Task: estimate the PBEsol ΔSCF on r2SCAN+rVV10 geometries result for a surface Mg atom (bonded to 5 O, and to N of the adsorbate; 0.1 Å above the adsorbate-free surface's top heavy atom; one of 3 alike) beside intact adsorbed Zr(NEtMe)4 on bare MgO (100) substrate (coverage 0.71 per nm²) (remark: its lab check passed, but had no case like this; its calibration, in a metal, may not carry over).
Answer: Mg 2p3/2 binding energy (referenced to the vacuum level of the adsorbate-free surface, calibrated to one measured line) 53.42 eV

Task: estimate the r2SCAN ΔSCF on r2SCAN+rVV10 geometries result for a Mg atom (in HMgO; bonded to O, and to 3 O of the surface) of the adsorbed product of the step O-Mg(C5H5)* + H2O → O-Mg(OH)* + CpH (earlier: MgCp2 binds at O-H and loses Cp as CpH) on α-cristobalite SiO2 (101) with silanol number α_OH = 4.9 nm⁻² (single silanols) (coverage 0.61 per nm²) (remark: its lab check passed, but had no case like this; its calibration, in a metal, may not carry over; the product may have lower forms).
Answer: Mg 2p3/2 binding energy (referenced to the vacuum level of the adsorbate-free surface, calibrated to one measured line) 56.68 eV